Computed values

We ran LAK on r2SCAN geometries on an O atom (bonded to 1 Ga and 2 Zn; 3.01 Å from the defect) at interstitial H (charge -1; as H on metal; nearest metals Ga at 1.6 Å, In at 2.1 Å, Zn at 2.6 Å, Zn at 3.2 Å and Zn at 3.3 Å) in a-InGaZnO$_4$ (cooling rate 3 K/ps) (remark: such values missed their lab check; a learned potential made the glass; usually not the lowest form at this charge; includes a lasting rearrangement of the glass) and found that its ¹⁷O quadrupolar coupling constant C_Q is 4.82 MHz. We ran r²SCAN on an O atom (bonded to 1 In, 1 Ga and 2 Zn; 3.23 Å from the defect) at an O vacancy holding one H (charge +1; as H on metal; the missing O was bonded to 1 Ga and 3 Zn; nearest metals Ga at 1.7 Å, Zn at 2.1 Å, Zn at 2.4 Å, Zn at 2.8 Å and Zn at 3.3 Å) in a-InGaZnO (In:Ga:Zn = 1:3:6) (remark: such values missed their lab check; a learned potential made the glass) and found that its ¹⁷O quadrupolar coupling constant C_Q is -3.00 MHz and its electric field gradient asymmetry parameter is 0.37. When an O atom (bonded to 2 In and 2 Zn; 3.30 Å from the defect) at interstitial H (charge -1; as H on metal; nearest metals In at 1.9 Å, In at 1.9 Å, Zn at 2.8 Å, Zn at 2.9 Å and In at 3.1 Å) in amorphous In-Zn oxide (In:Zn = 5:1) is calculated with LAK on r2SCAN geometries (remark: such values missed their lab check; a learned potential made the glass; usually not the lowest form at this charge; includes a lasting rearrangement of the glass), the ¹⁷O quadrupolar coupling constant C_Q is -1.57 MHz. We ran r²SCAN on an O atom (bonded to 3 In; to 4 In without the defect; 3.66 Å from the defect) at interstitial H (charge +1; as a hydroxyl; nearest metals In at 2.5 Å, In at 2.6 Å, In at 2.7 Å, In at 2.7 Å and In at 2.7 Å) in non-crystalline In$_2$O$_3$ (remark: such values missed their lab check; a learned potential made the glass) and found that its ¹⁷O quadrupolar coupling constant C_Q is 5.39 MHz and its electric field gradient asymmetry parameter is 0.66. We ran HSE06 on r2SCAN geometries on an O atom (bonded to 2 In and 1 Ga; 3.76 Å from the defect) at an O vacancy holding one H (charge -1; as H on metal; the missing O was bonded to 1 In, 1 Ga and 1 Zn; nearest metals Zn at 1.8 Å, In at 1.8 Å, In at 2.8 Å, In at 2.9 Å and Ga at 3.1 Å) in a-InGaZnO (In:Ga:Zn = 4:2:3) (remark: such values missed their lab check; a learned potential made the glass; metals trap two of the electrons, and in HSE06 such forms are almost never as stable as charge +1) and found that its ¹⁷O quadrupolar coupling constant C_Q is 6.39 MHz. We ran LAK on r2SCAN geometries on an O atom (neighbours In at 2.05 Å (which has 5 O), In at 2.15 Å (5 O), In at 2.31 Å (6 O), In at 2.54 Å (6 O); 2.59 Å from the defect) at an O vacancy (charge +2; the missing O was bonded to 3 In and 1 Zn; nearest metals In at 2.4 Å, In at 2.5 Å, Zn at 2.7 Å, In at 2.9 Å and Zn at 3.1 Å) in a-InGaZnO (In:Ga:Zn = 5:1:6) (remark: such values missed their lab check; a learned potential made the glass; the sign means little, as η is near 1) and found that its ¹⁷O quadrupolar coupling constant C_Q is 3.48 MHz and its electric field gradient asymmetry parameter is 0.97. When an O atom (of a hydroxyl; neighbours Zn at 1.92 Å (which has 4 O), Zn at 1.99 Å (5 O); H at 0.964 Å; 0.96 Å from the defect) at interstitial H (charge +1; as a hydroxyl; nearest metals Zn at 2.4 Å, Zn at 2.5 Å, Zn at 2.7 Å, Ga at 3.1 Å and Ga at 3.1 Å) in amorphous In-Ga-Zn oxide (In:Ga:Zn = 1:2:1) is calculated with HSE06 on r2SCAN geometries (remark: such values missed their lab check; a learned potential made the glass; the sign means little, as η is near 1), the ¹⁷O quadrupolar coupling constant C_Q is 7.60 MHz and the electric field gradient asymmetry parameter is 0.84. We ran LAK on r2SCAN geometries on an O atom (bonded to 3 Ga; 3.32 Å from the defect) at an O vacancy (charge +2; the missing O was bonded to 3 Ga; nearest metals Ga at 1.9 Å, Ga at 2.1 Å, Ga at 2.3 Å, Ga at 3.0 Å and Ga at 3.1 Å) in non-crystalline Ga$_2$O$_3$ (remark: such values missed their lab check; a learned potential made the glass; includes a lasting rearrangement of the glass) and found that its ¹⁷O quadrupolar coupling constant C_Q is 4.38 MHz. We ran r²SCAN on an O atom (bonded to 1 In, 2 Ga and 1 Zn; 2.80 Å from the defect) at an O vacancy holding one H (charge +1; as H on metal; the missing O was bonded to 2 Ga and 1 Zn; nearest metals Ga at 1.8 Å, Zn at 2.1 Å, Ga at 2.3 Å, Zn at 2.9 Å and In at 3.2 Å) in a-InGaZnO (In:Ga:Zn = 2:1:2) (remark: such values missed their lab check; a learned potential made the glass) and found that its ¹⁷O quadrupolar coupling constant C_Q is 3.05 MHz and its electric field gradient asymmetry parameter is 0.35. When an O atom (bonded to 3 Ga; 2.83 Å from the defect) at an O vacancy holding one H (charge -1; as H on metal; the missing O was bonded to 3 Ga; nearest metals Ga at 1.8 Å, Ga at 1.9 Å, Ga at 2.2 Å, Ga at 3.3 Å and Ga at 3.9 Å) in a-InGaO (In:Ga = 1:5) is calculated with HSE06 on r2SCAN geometries (remark: such values missed their lab check; a learned potential made the glass; metals trap two of the electrons, and in HSE06 such forms are almost never as stable as charge +1), the ¹⁷O quadrupolar coupling constant C_Q is 4.43 MHz. We ran r²SCAN on an O atom (bonded to 4 Zn; 3.86 Å from the defect) at interstitial H (charge -1; as a hydroxyl; nearest metals Zn at 2.4 Å, Zn at 2.4 Å, Zn at 2.4 Å, Ga at 2.9 Å and Zn at 2.9 Å) in amorphous Ga-Zn oxide (Ga:Zn = 1:5) (remark: such values missed their lab check; a learned potential made the glass; metals trap two of the electrons, and in HSE06 such forms are almost never as stable as charge +1) and found that its ¹⁷O quadrupolar coupling constant C_Q is -1.61 MHz and its electric field gradient asymmetry parameter is 0.79. We ran LAK on r2SCAN geometries on an O atom (bonded to 1 Ga and 2 Zn at 1.79 to 1.94 Å) (the higher in coupling of 2 such) in a-InGaZnO (In:Ga:Zn = 1:3:2) (undefected host, quenched structure no. 2) (remark: such values missed their lab check; a learned potential made the glass) and found that its ¹⁷O quadrupolar coupling constant C_Q is 4.12 MHz. When an O atom (bonded to 3 In and 1 Zn at 2.01 to 2.27 Å) in a-InGaZnO (In:Ga:Zn = 4:1:1) (undefected host, quenched structure no. 2) is calculated with r2SCAN with semicore states (remark: such values missed their lab check; a learned potential made the glass), the ¹⁷O quadrupolar coupling constant C_Q is -1.26 MHz. We ran LAK on r2SCAN geometries on an O atom (bonded to 1 In and 3 Zn; 3.35 Å from the defect) at interstitial H (charge -1; as a hydroxyl; nearest metals Zn at 2.2 Å, Zn at 2.7 Å, In at 2.7 Å, Zn at 2.7 Å and Zn at 2.8 Å) in a-InGaZnO (In:Ga:Zn = 1:1:4) (remark: such values missed their lab check; a learned potential made the glass; it may ionize in a larger cell; metals trap two of the electrons, and in HSE06 such forms are almost never as stable as charge +1) and found that its ¹⁷O quadrupolar coupling constant C_Q is -1.89 MHz. When an O atom (bonded to 3 In and 1 Ga at 1.85 to 2.37 Å) in amorphous In-Ga-Zn oxide (In:Ga:Zn = 1:1:2) (defect-free, quenched sample 3) is calculated with r2SCAN with semicore states (remark: such values missed their lab check; a learned potential made the glass), the ¹⁷O quadrupolar coupling constant C_Q is -3.27 MHz. When an O atom (bonded to 3 In; 3.11 Å from the defect) at interstitial H (charge -1; as a hydroxyl; nearest metals Ga at 2.6 Å, In at 2.6 Å, In at 2.6 Å, In at 2.7 Å and In at 3.2 Å) in a-InGaO (In:Ga = 1:1) is calculated with HSE06 on r2SCAN geometries (remark: such values missed their lab check; a learned potential made the glass; it may ionize in a larger cell; metals trap two of the electrons, and in HSE06 such forms are almost never as stable as charge +1; the sign means little, as η is near 1), the ¹⁷O quadrupolar coupling constant C_Q is 3.89 MHz. When an O atom (bonded to 1 In and 2 Ga; 2.69 Å from the defect) at interstitial H (charge -1; as a hydroxyl; nearest metals Ga at 2.5 Å, In at 2.5 Å, Ga at 2.6 Å, Ga at 3.0 Å and Ga at 3.0 Å) in a-InGaZnO (In:Ga:Zn = 2:3:1) is calculated with LAK on r2SCAN geometries (remark: such values missed their lab check; a learned potential made the glass; it may ionize in a larger cell; metals trap two of the electrons, and in HSE06 such forms are almost never as stable as charge +1), the ¹⁷O quadrupolar coupling constant C_Q is 5.04 MHz. When an O atom (bonded to 3 In and 1 Zn; 2.86 Å from the defect) at an O vacancy holding two H (charge +2; as one H on metal and a hydroxyl; the missing O was bonded to 3 In and 1 Ga; nearest metals Ga at 1.7 Å, In at 2.3 Å, In at 2.6 Å, In at 2.9 Å and In at 3.3 Å) in a-InGaZnO (In:Ga:Zn = 3:1:1) is calculated with LAK on r2SCAN geometries (remark: such values missed their lab check; a learned potential made the glass; the sign means little, as η is near 1), the ¹⁷O quadrupolar coupling constant C_Q is -3.32 MHz. When an O atom (bonded to 1 In and 3 Zn; 3.11 Å from the defect) at interstitial H (charge +1; as a hydroxyl; nearest metals Ga at 2.5 Å, Zn at 2.6 Å, In at 2.7 Å, Zn at 2.8 Å and In at 3.0 Å) in a-InGaZnO (In:Ga:Zn = 2:1:1) is calculated with r²SCAN (remark: such values missed their lab check; a learned potential made the glass; includes a lasting rearrangement of the glass), the ¹⁷O quadrupolar coupling constant C_Q is -2.01 MHz and the electric field gradient asymmetry parameter is 0.59. We ran HSE06 on r2SCAN geometries on an O atom (bonded to 3 In and 1 Zn; 3.71 Å from the defect) at interstitial H (charge -1; as H on metal; nearest metals In at 1.8 Å, Zn at 1.9 Å, In at 2.3 Å, Ga at 2.5 Å and Zn at 3.4 Å) in a-InGaZnO (In:Ga:Zn = 5:1:3) (remark: such values missed their lab check; a learned potential made the glass; usually not the lowest form at this charge; the sign means little, as η is near 1) and found that its ¹⁷O quadrupolar coupling constant C_Q is 1.69 MHz. We ran HSE06 on r2SCAN geometries on an O atom (bonded to 3 In; 3.64 Å from the defect) at interstitial H (charge -1; as H on metal; nearest metals Zn at 1.6 Å, Zn at 1.7 Å, Ga at 3.1 Å, In at 3.3 Å and In at 3.3 Å) in amorphous In-Ga-Zn oxide (In:Ga:Zn = 3:1:2) (remark: such values missed their lab check; a learned potential made the glass; usually not the lowest form at this charge) and found that its ¹⁷O quadrupolar coupling constant C_Q is 5.56 MHz. We ran r2SCAN with semicore states on an O atom (bonded to 4 In at 2.12 to 2.31 Å) in a-InGaO (In:Ga = 3:1) (undefected host, quenched structure no. 4) (remark: such values missed their lab check; a learned potential made the glass) and found that its ¹⁷O quadrupolar coupling constant C_Q is 2.31 MHz. When an O atom (bonded to 1 Ga and 2 Zn at 1.82 to 1.94 Å) in a-GaZnO (Ga:Zn = 2:1) (undefected host, quenched structure no. 1) is calculated with LAK on r2SCAN geometries (remark: such values missed their lab check; a learned potential made the glass), the ¹⁷O quadrupolar coupling constant C_Q is 4.05 MHz. When an O atom (bonded to 2 Ga and 1 Zn; 2.76 Å from the defect) at interstitial H (charge -1; as a hydroxyl; nearest metals Zn at 2.4 Å, Ga at 2.5 Å, Zn at 2.5 Å, Zn at 2.5 Å and Ga at 3.0 Å) in a-GaZnO (Ga:Zn = 1:2) is calculated with r²SCAN (remark: such values missed their lab check; a learned potential made the glass; metals trap two of the electrons, and in HSE06 such forms are almost never as stable as charge +1), the ¹⁷O quadrupolar coupling constant C_Q is 5.00 MHz and the electric field gradient asymmetry parameter is 0.72.